Compound  System  Theory  Remark  Result
scission of surface-bound CH2C into surface-bound CH2 and a carbon adatom on Ru(10-15)  -  RPBE//rev-vdW-DF2  not checked against measurements  ΔEr (each adsorbed species calculated separately) 0.24 eV
the reaction Mo(CH2CHCH2)3* → Mo(CH2CHCH2)2* + CH2CHCH2* on Mo(110)  -  rev-vdW-DF2  this method puts whole depositions too far uphill  ΔEr (each adsorbed species calculated separately) -1.26 eV
the reaction BH2N(C(CH3)(NCH3))(CH3)* → Me-amd* + BH2* on Cu(111)  Me-amd: N,N'-dimethylacetamidinate  r2SCAN+rVV10//rev-vdW-DF2  not checked against measurements  ΔEr (each adsorbed species calculated separately) 1.03 eV
SiOCH, modeled as methylated amorphous SiO2 with 2.8 Si-CH3 and 1.4 OH per nm²  reaction Ru(cymene)(chd) → Ru(cymene)* + chd (Ru(cymene)(chd) = (1,3-cyclohexadiene)(p-cymene)ruthenium), 1.45 nm² cell  optB88-vdW//r2SCAN+rVV10  not checked against measurements; one patch of a glass that a learned potential made; the slab may have a lower form  reaction energy between isolated reactants and isolated products 2.61 eV
the reaction ScCp2Cl* + H* → ScCpCl* + CpH* on Al/Sc-terminated Al3Sc(111)  -  rev-vdW-DF2  this method puts whole depositions too far uphill  ΔEr (each adsorbed species calculated separately) 0.05 eV